{"compound": "Sr₄Sb₂O", "space_group": "I4mm", "system": "+2.4% biaxial strain in the (001) plane, other dimensions held", "method": "DFT-PBEsol", "remark": "doubtful", "mean electronic relative permittivity": 8.575, "long-wavelength refractive index (mean over directions)": 2.928}
{"compound": "chalcopyrite BeSnP₂", "method": "DFT-r2SCAN", "lowest optical phonon at the zone centre (negative if imaginary) [cm⁻¹]": 106.1, "mean lattice thermal conductivity at 300 K [W/(m K)]": 35.11, "lattice thermal conductivity across the c axis at 300 K [W/(m K)]": 36.41, "lattice thermal conductivity along the c axis at 300 K [W/(m K)]": 32.52, "mean lattice thermal conductivity at 300 K with a single isotope of each element [W/(m K)]": 41.86}
{"compound": "HgGaSe₂", "space_group": "R-3m", "method": "PET-OMAD-S (machine-learned potential)", "volume [Å³ per atom]": 21}
{"compound": "Li3UO4", "space_group": "I4/mmm", "method": "OFR2", "magnetic moment [μB per atom]": 0.1}